{"formula": "AlGaTe5", "sg": "I-4, #82", "xc": "DFT-PBEsol", "bulk modulus [GPa]": 22}
{"formula": "FeRe2Sn3", "sg": "Cmmm, #65", "xc": "DFT-r2SCAN", "remark": "doubtful", "bulk modulus [GPa]": 141}
{"formula": "KO4Pd2Rb3", "sg": "Cm, #8", "xc": "DFT-PBEsol", "bulk modulus [GPa]": 59}
{"formula": "C4Mo3Ti4Zr", "sg": "R3m, #160", "xc": "PET-MAD-S 1.6 (machine-learned potential)", "remark": "doubtful: the cell is unstable against strain in DFT", "bulk modulus [GPa]": 177}
{"formula": "SnGeSeTe", "sg": "Pmn21", "xc": "r²SCAN+rVV10", "bulk modulus [GPa]": 27}
{"formula": "AlAs6Ga2In3", "sg": "C222, #21", "xc": "DFT-PBEsol", "bulk modulus [GPa]": 62}
{"formula": "Br3CdCl3RbSb", "sg": "P1, #1", "xc": "PET-OMat-S+D3(BJ) (machine-learned potential)", "remark": "doubtful: it relaxed to a cell whose proportions differ from the given one's by over 8%", "bulk modulus [GPa]": 9}
{"formula": "KLiGa2S4", "sg": "I-4", "xc": "PET-OMAD-S (machine-learned potential)", "bulk modulus [GPa]": 31}
{"formula": "C3Ir2NPt2Sr4", "sg": "Fmmm, #69", "xc": "MACE-MPA-0 (machine-learned potential)", "bulk modulus [GPa]": 92}
{"formula": "Hf6NiPt", "sg": "Pm-3, #200", "xc": "PET-OMat-S (machine-learned potential)", "bulk modulus [GPa]": 123}
{"formula": "Bi2PS", "sg": "R-3m, #166", "xc": "PET-MAD-S 1.6 (machine-learned potential)", "remark": "doubtful: it relaxed to a cell whose proportions differ from the given one's by over 8%", "bulk modulus [GPa]": 64}
{"formula": "Sb4AsPS4", "sg": "Cm", "xc": "rVV10", "bulk modulus [GPa]": 34}
{"formula": "Y4Si3Ge5", "sg": "C2", "xc": "PET-OMAD-S (machine-learned potential)", "bulk modulus [GPa]": 79}
{"formula": "Ir3S8", "sg": "R-3, #148", "xc": "PET-OMAD-S (machine-learned potential)", "bulk modulus [GPa]": 108}
{"formula": "Pb4Ge3Sn", "sg": "R3m", "xc": "DFT-PBEsol", "bulk modulus [GPa]": 40}
{"formula": "GeRb2S4Zn", "sg": "I-42m, #121", "xc": "PET-OMAD-S (machine-learned potential)", "bulk modulus [GPa]": 27}
{"formula": "CuPdTi6", "sg": "Pm-3, #200", "xc": "PET-OMAD-S (machine-learned potential)", "bulk modulus [GPa]": 123}
{"formula": "HgMgSe3TeZn2", "sg": "Cm, #8", "xc": "DFT-PBEsol", "bulk modulus [GPa]": 52}
{"formula": "AgBaIrNi", "sg": "R3m, #160", "xc": "DFT-PBEsol", "bulk modulus [GPa]": 71}
{"formula": "N3TaW2", "sg": "P4/mmm, #123", "xc": "DFT-HSE06", "bulk modulus [GPa]": 363}
{"formula": "Li5PTe", "sg": "P4/mmm, #123", "xc": "MACE-MPA-0 (machine-learned potential)", "bulk modulus [GPa]": 40}
{"formula": "BaCdB2O5", "sg": "C2", "xc": "SevenNet-0 (machine-learned potential)", "bulk modulus [GPa]": 44}
{"formula": "Cu3AsSe4", "sg": "P-43m", "xc": "DFT-PBEsol", "bulk modulus [GPa]": 73}
{"formula": "TiRh2NiB", "sg": "P4/mmm", "xc": "DFT-HSE06", "bulk modulus [GPa]": 202}